LDA run on Ruddlesden-Popper Ca5Ti4O13, stress-free (remark: not checked against measurements) finished: reaction energy from 4 perovskite CaTiO3 and 1 rock-salt CaO = 145.1 meV per formula unit